DFT results

According to DFT-HSE06, a H_i-O_i pair in β-Si3N4 (charge 0, spin 1/2, about C1 symmetry, nucleus: N with 3 Si at 1.75 to 1.77 Å, 2.16 Å from the atom with the most spin) (remark: this charge is never the stable one) has a net p spin on the atom (in its PAW sphere) of 0.224 electrons. At the DFT-r2SCAN level, interstitial N in MgO (Fm-3m) shows a Bader charge of the N atom (defect charge +3) of 0.28 e, a Bader charge of the N atom (defect charge +1) of -0.34 e, a Bader charge of the N atom (defect charge 0) of -0.83 e and a Bader charge of the N atom (defect charge -1) of -1.40 e. According to HISS, N occupying the oxygen site in underdense a-InGaZnO4 (ρ = 5.24 g cm⁻³) (E_F = E_C, μ = ½E(N2) and ½E(O2), site with original d(O–Ga) = 1.82 Å, d(O–Zn) = 1.90 Å, d(O–In) = 2.11 Å) (remark: a learned potential made the glass; not checked against measurements, and a related check on crystals missed; one site in one model) has a formation energy (charge +1) of 6.83 eV. At the HSE06 (relaxed in HSE06) level, F on O's site in amorphous In-Zn oxide (In:Zn = 1:5) (at an O site originally bonded to Zn at 1.90 Å, Zn at 1.91 Å, Zn at 1.92 Å, In at 2.30 Å, Fermi level at the conduction band minimum, against ½F2 and ½O2) (remark: a learned potential made the glass; not checked against measurements; one site in one model; may include the glass's own relaxation) shows a formation energy (charge +1) of -0.65 eV. At the transition-state theory on r²SCAN+rVV10 level, the reaction RuO4 → RuO3* + O* at a full inhibitor layer of benzotriazole (bound by benzotriazole → C6H4N3* + ½ H2; 5.0 per nm²), less one molecule per cell, on pristine TiN(100) (supercell area 1.78 nm², p_gas = 10 Pa) (remark: not checked against measurements; from a constrained structure, not a true saddle; the adsorbed precursor is ionized, so this holds only at about one per cell; the rate leaves out the wait in a deeper state, so may be far too fast; the top may be a constrained point on the way into the layer; with estimated vibrations) shows a Arrhenius activation energy of the reaction from the adsorbed state (250 °C) of 0.89 eV, a log10 of the prefactor of the reaction from the adsorbed state in s⁻¹ (250 °C) of 12.1 and a log10 of the rate constant of the reaction from the adsorbed state in s⁻¹ (250 °C) of 3.5. At the DFT-HSE06 level, a Sn_Si-V_O pair in alpha-quartz SiO2 (P3_221) (charge +1, spin 1/2, about C1 symmetry, nucleus: O with 1 Si at 1.60 Å and 1 Sn at 1.95 Å, 1.95 Å from the atom with the most spin) (remark: this charge is never the stable one) shows a net p spin on the atom (in its PAW sphere) of 0.106 electrons. At the HSE06 on r²SCAN geometries level, an O atom (bonded to 3 In; 2.99 Å from the defect) at an O vacancy (charge +2; the missing O was bonded to 4 In; nearest metals In at 2.1 Å, In at 2.2 Å, In at 2.6 Å, In at 2.9 Å and In at 3.5 Å) in amorphous In-Ga-Zn oxide (In:Ga:Zn = 2:1:1) (remark: such values missed their lab check; a learned potential made the glass) shows a quadrupole coupling C_Q of ¹⁷O of 5.09 MHz. According to ωB97M-V/SMD//B3LYP-D4, the Ga–O bond-breaking reaction between HF2⁻ and Ga(OH)2(H2O)-OSi(OH)3 (gallium silicate in the cluster approximation) under aqueous conditions (1 M etchant, 3 more waters treated explicitly, bond from the metal to the incoming group forms first) (remark: this method missed its lab check; includes the metal's uptake of water; the metal may hold too few waters; forms with a further bridge, which can be much lower, were left out) has a Gibbs energy of the reactant complex relative to the separated reactants (25 °C) of -13.7 kJ/mol, a Gibbs energy of the first transition state relative to the separated reactants (Ga-F forms and H transfer, 25 °C) of 7.9 kJ/mol, a Gibbs energy of the first intermediate relative to the separated reactants (with the bond whole and a new group other than water on the metal, 25 °C) of -35.8 kJ/mol, a Gibbs energy of the second transition state relative to the separated reactants (Ga-F forms, 25 °C) of -1.8 kJ/mol, a Gibbs energy of the second intermediate relative to the separated reactants (with the bond whole and a new group other than water on the metal, 25 °C) of -46.5 kJ/mol and a Gibbs energy of the third transition state relative to the separated reactants (H transfer, 25 °C) of -10.1 kJ/mol. According to optB88-vdW//rev-vdW-DF2, the splitting of surface-bound CH3C(O)2CHC(CH3)O into surface-bound acac and one O adatom on the (111) face of rhodium (acac: acetylacetonate) (remark: not checked against measurements) has a reaction energy (each species adsorbed separately) of -0.87 eV. At the r²SCAN + SOC level, Ge2 Rh2 Y1 (I4/mmm) (r2SCAN lattice parameters and atomic positions) shows a mean Fermi velocity of 5.54 ×10⁵ m/s. According to ωB97M-V//ωB97X-D3(BJ), gaseous TiI4 (name: titanium tetraiodide) (remark: not checked against measurements; unsure, as CCSD(T) disagrees) has an adiabatic electron affinity of 3.53 eV. At the scalar-relativistic r²SCAN level, an isolated pair of neutral Ne and Tl atoms (lowest electronic state found, the interaction energy over the bare nuclei's repulsion) (remark: not checked against measurements; lacks spin-orbit coupling, which matters here) shows a screening function (0.9 Å apart) of 0.0125, a screening function (1 Å apart) of 0.00903, a screening function (1.1 Å apart) of 0.00650, a screening function (1.2 Å apart) of 0.00459, a screening function (1.3 Å apart) of 0.00322 and a screening function (1.4 Å apart) of 0.00226. At the DFT (LDA) level, ZrO2 (polar orthorhombic Pca2₁) doped with K on 6.25% of the cation sublattice and charge-balanced by vacancies on 4.69% of O sites (zero external stress, one Zr30K2O61 SQS supercell, one domain, index 1 for the long axis and 3 for the polar axis, pointing along P relative to fluorite) (remark: not checked against measurements; a more distorted form of the stress-free polar phase is lower) shows a piezoelectric constant e33 of -1.54 C/m², a piezoelectric constant e31 of -0.91 C/m², a piezoelectric constant e32 of -1.83 C/m², a piezoelectric constant e15 of -0.11 C/m² and a piezoelectric constant e24 of 0.52 C/m². At the HSE06 (partly with r²SCAN force constants) + T-matrix and Boltzmann transport level, Ba on Ga's site in zinc-blende GaAs (F-43m) (charge -1, Ba relaxed off the site, no free-carrier scattering, 1e20 defects/cm³, 300 K, relaxation-time approximation) (remark: the same calculation in r2SCAN missed its lab check on dopants that give free carriers; the defect's scattering is probably a little low; from a small supercell, whose images affect the defect strongly; rough, as an atom is too loosely held to be harmonic) shows a phonon frequency (below which 50% of the heat is carried) of 2.5 THz and a phonon mean free path (below which 50% of the heat is carried) of 56 nm. According to optB88-vdW//rev-vdW-DF2, Ti(cyclo[CCHCHCHCH])(N(CH3)2)3 adsorbed on Si-terminated TiSi(210) (axes b < c < a) (remark: the same calculation in rev-vdW-DF2 missed its lab check) has a formation energy (against Ti(s), CH4(g), NH3(g) and H2(g)) of 6.94 eV. At the ωB97M-V//ωB97X-D3(BJ) level, NiFCl⁻(g) → NiF⁻(g) + Cl(g) (remark: not checked against measurements; a ground state's spin is unsure; an electronic state is unsure) shows a dissociation energy at 0 K of 5.29 eV. At the DFT-r2SCAN level, the point defect Zr_Sc in Al7 N8 Sc1 (Cm) (atomically ordered alloy) (remark: this charge state isn't settled) shows a distance from the Zr atom to its nearest neighbour, N (charge 0) of 2.03 Å and a displacement of the Zr atom from the lattice site (charge 0) of 0.15 Å. According to HSE06 on r²SCAN geometries, brittle cleavage parallel to the (10-10) crystallographic plane of Al2 O3 (R-3c) (α-Al2O3 structure type, two oxygen-terminated surfaces, bulk layer spacing 1.15 Å at the cut) (remark: not checked against measurements; may depend on the slab's thickness) has a relaxed work of separation (both faces together, in the 1×1 cell) of 4.57 J/m². According to HSE06 at r²SCAN's lattice, the point defect B_i in monoclinic HfO2 (charge +3, C1 symmetry, local vibrational mode: the 3rd highest of 3, mostly of atoms other than the defect's B) (remark: its lab check passed, but had no case like this; the structure may be metastable in r2SCAN; may lie within the host's longitudinal optical band) has a harmonic wavenumber of 872 cm-1. According to r²SCAN+rVV10, a top Al atom (originally bonded to 4 F and 2 O) carrying 3 Br (the surface has 3 F fewer) on amorphous AlOF (rebuilt surface geometry, in-plane cell area 1.39 nm²) (remark: a state may be metastable; one site of one small amorphous model) has a Bader charge of the Al atom of 2.53 e, a total Bader charge of the ligands of -2.36 e, an outward displacement of the Al atom of -0.12 Å, a length of the Al atom's shortest bond to the surface of 1.82 Å and a number of the Al atom's remaining bonds to the surface of 3. At the PBE0-D3(BJ) level, gaseous V(NMe2)4 shows a V-N distance (centre to ligand) of 1.858 Å, an intrinsic atomic orbital charge on the central V of 1.29 e and a Bader charge on the central V of 1.95 e. According to PBE0-D3(BJ), the gas-phase reaction Ti(OMe)4(py) → Ti(OMe)4 + pyridine (py: pyridine) (remark: not checked against measurements) has a bond dissociation enthalpy at 298 K of 47.6 kJ/mol and a reaction entropy at 298 K and 1 bar of 177 J/(mol K). According to DFT-r2SCAN, an ordered alloy formed by replacing 1 out of every 8 Al atoms with Ge in Al1 N1 (P6_3mc) (wurtzite, charge-neutral Al7GeN8 supercell, space group P3m1, (10-10)[-12-10] shear, other stress components relaxed) (remark: run without spin, though a magnetic state lies lower at the highest stress) has a strain normal to the plane (at 17.5% shear strain) of 2.5 %, a strain normal to the plane (at 21% shear strain) of 3.1 %, a strain normal to the plane (at 24.5% shear strain) of 3.8 % and a strain normal to the plane (at 28% shear strain) of 4.3 %. At the r²SCAN+rVV10 level, (Ca, Si)-codoped w-Al0.75Sc0.25N with Ca on 4.17% and Si on 4.17% of cation sites (zero pressure, one Al32Sc12Si2Ca2N48 SQS) shows an effective coordination number of Al of 3.9, a mean bond length of Al of 1.902 Å, an effective coordination number of Si of 3.9, a mean bond length of Si of 1.778 Å, an effective coordination number of Sc of 4.0 and a mean bond length of Sc of 2.078 Å. At the r²SCAN+rVV10 level, polar orthorhombic (Pca21) Hf0.5Zr0.5O2 with Ti on 6.25% of the cation sites ((111) film at -1% biaxial strain, one quasi-random Hf15Zr15Ti2O64 cell, uniform polarization reversal through the tetragonal structure) shows a volume per cation site (at the transition state) of 33.14 Å³ and a calculated band gap (at the transition state) of 3.48 eV. At the r²SCAN+rVV10 level, adsorbed CHF3 on rutile TiO2(110) after chlorination to 2.6 terminal plus 2.6 bridging Cl per nm² (associative (non-dissociative) adsorption at 0.87 nm⁻²) (remark: not checked against measurements; depends on the slab's thickness) shows an adsorption energy (negative if bound) of -0.68 eV. According to HSE06-D3(BJ)//r²SCAN+rVV10 with a ωB97M-V cluster correction, the etch step (*Ge)2(*GeH)GeF + HF(g) + H2O(g) → (*Ge)(*GeH)GeF2 + *GeH + H2O(g) (HF breaking the Ge-Ge back bond, with H2O as the proton's relay) on Ge(100)(2×1) with two H atoms per dimer (one on each Ge) (simulation box with 1.28 nm² in-plane area) (remark: r2SCAN+rVV10 missed its lab check on barriers) has an activation barrier (from the adsorbed state) of 1.91 eV, a transition-state energy (relative to the separated reactants) of 0.93 eV and a reverse barrier (from the adsorbed products) of 1.30 eV. At the optB88-vdW on rev-vdW-DF2 geometries level, an ordered monolayer of the alcohol C10H5F17O (R-OH → RO* + H*, R = 1H,1H,2H,2H-perfluorodecyl, H* on a surface anion) on bare monoclinic WO3(001) (3.69 molecules per nm², 2 per cell) (remark: this kind of calculation missed its lab check; such changes were mostly too negative; protons moved, so the layer isn't quite the equation's product) shows a change in work function on coating (the step in the vacuum level, with no band bending) of -0.40 eV. At the DFT-PBEsol level, a single Ir adatom at a close-packed step of Ta(110) (remark: the same calculation in r2SCAN+rVV10 missed its lab check on barriers) shows a hopping barrier on the upper terrace of 0.776 eV, a hopping barrier along the step's foot of 0.704 eV, a barrier for descending the step by a hop, from its upper edge of 1.803 eV, a Ehrlich-Schwoebel barrier by a hop (descent saddle less terrace saddle) of 1.081 eV, a barrier for descending the step by exchange, from its upper edge of 0.723 eV and a Ehrlich-Schwoebel barrier by exchange (descent saddle less terrace saddle) of 0.001 eV. At the r²SCAN + Boltzmann transport with a constant relaxation time level, PdP3 (Im-3) (r2SCAN structure) (remark: this method missed its lab check on Hall coefficients for a constant mean free path) shows an ordinary weak-field Hall coefficient at 295 K (negative if electron-like) of 4.57 ×10⁻¹⁰ m³/C. At the PBEsol + Boltzmann transport level, Al/Ni-terminated D513 Ni2Al3(10-10) with a flat, clean surface (terminated with the top layer 1.16 Å above the next (Al/Ni) layer, (1×1) surface cell) (remark: the same calculation in r2SCAN missed its lab check on pure metals) shows a diffuseness 1 - p of electron scattering (share of drift momentum lost, 0 if specular) of 0.147, an added resistivity times thickness per surface of a thick film (averaged over current directions) of 4.18 μΩ cm nm, an added resistivity times thickness per surface of a thick film (current along [1-210]) of 2.28 μΩ cm nm, an added resistivity times thickness per surface of a thick film (current along [0001]) of 6.10 μΩ cm nm, a diffuseness 1 - p of electron scattering (share of drift momentum lost, 0 if specular) (before relaxation) of 0.168 and an added resistivity times thickness per surface of a thick film (if it were fully diffuse) of 28.50 μΩ cm nm. According to scalar-relativistic r²SCAN, a neutral Mg atom interacting with a neutral K atom in vacuum (most stable electronic state found, E = 0 for the dissociated atoms) (remark: not checked against measurements) has an interaction energy (0.125 Å apart) of 11412.7 eV, an interaction energy (0.15 Å apart) of 8342.7 eV, an interaction energy (0.2 Å apart) of 4829.6 eV, an interaction energy (0.25 Å apart) of 3033.4 eV, an interaction energy (0.3 Å apart) of 2046.8 eV and an interaction energy (0.35 Å apart) of 1469.9 eV.